First-principles data

The (111) face of B₆Co₂₁Nb₂ (space group Fm3̄m, cubic) (3 Co termination above 3 Co and 3 B) was studied in DFT (r2SCAN), where its μ_loc (topmost Co atoms) equals 1.61 Bohr magnetons.
Hydrogen in an interstitial position in Ruddlesden-Popper CdCl₄Rb₂ (in the growth that favours it most) was studied in r2SCAN+rVV10 with HSE06 band edges, where its energy of defect formation with the Fermi level at the gap centre equals 1.37 eV.
The (101) face of Ga₂Ir₂La (space group I4/mmm, tetragonal) (a half-occupied layer of La termination above Ir) was studied in DFT (r2SCAN), where its WF equals 2.96 eV.
Within DFT (r2SCAN), a dilute Te impurity in Hf₄N₅Sc (space group I4/m, tetragonal) (remark: it replaces N) is found to have a ΔH_sol at saturation of 7.73 eV and a volume change of the host lattice of 23.5 Å³ per solute atom.
The (010) face of C₃OTi₄ (space group Cmmm, orthorhombic) (Ti₂CO termination above Ti₂C₂) was studied in DFT (r2SCAN), where its WF equals 2.95 eV.
Within DFT (r2SCAN), the (110) face of Ag₄CuF₅ (space group I4/m, tetragonal) (a half-occupied layer of F termination above Ag) is found to have a WF of 6.25 eV.
Within r2SCAN+rVV10 with HSE06 band edges, a tellurium-site vacancy in CuTe₂Y (space group P3m1, trigonal) (site 1b at 1/3 2/3 0.75) (remark: further charges may be stable) is found to have a trap level E_t − E_v (+2/0) of 0.22 eV and a trap depth E_c − E_t (+2/0) of 0.91 eV.
A fluorine substitutional on selenium in AgGaP₂Se₆ (space group P3̄1c, trigonal) was studied in r2SCAN+rVV10 with HSE06 band edges, where its trap level E_t − E_v (+1/−1) equals 0.72 eV and its trap depth E_c − E_t (+1/−1) equals 0.64 eV.
Within r2SCAN+rVV10, the (010) face of As₃CuSn₂ (space group Cc, monoclinic) (As termination above CuSnAs) is found to have a surface energy of 0.78 J m-2.
A hafnium substitutional on actinium in Ac₂Cs₂Se₆Zr (space group C2/m, monoclinic) was studied in r2SCAN+rVV10 with HSE06 band edges (remark: further charges may be stable), where its trap level E_t − E_v (+1/0) equals 2.32 eV and its trap depth E_c − E_t (+1/0) equals 0.36 eV.
Within DFT (r2SCAN), the (111) face of B2 NiSi (a half-occupied layer of Ni termination above Si) is found to have an isotropic surface stress f (tensile positive) of 4.0 N/m.
The (010) face of Hf₃O₈Ti (space group P1̄, triclinic) (2 O termination above 2 O and 2 Hf, from the bulk band edges) was studied in hybrid DFT (HSE06), where its electron affinity χ equals 3.73 eV.
The (112̄0) face of ErH₃O₃ (space group P6₃/m, hexagonal) (2 H termination above O and O) was studied in DFT (r2SCAN), where its surface energy equals 0.41 J m-2.
Within r2SCAN+rVV10 with HSE06 band edges, interstitial H in BiSiTe3 (space group P-31m) (in the growth that favours it most) is found to have an energy of defect formation with the Fermi level at the gap centre of 1.45 eV.
A magnesium substitutional on indium in bixbyite In₂O₃ was studied in DFT (r2SCAN) (remark: the host may rearrange around Mg_In(+1)), where its trap level E_t − E_v (+1/0) equals -0.05 eV.
Within hybrid DFT (HSE06), an aluminum substitutional on zirconium neighboring an yttrium substitutional on zirconium in monoclinic O₂Zr (space group P2₁/c, monoclinic) is found to have a binding energy E_b (> 0 is attractive) for Al_Zr⁻¹ + Y_Zr⁻¹ ⇌ (Al_Zr–Y_Zr)⁻² of 0.09 eV.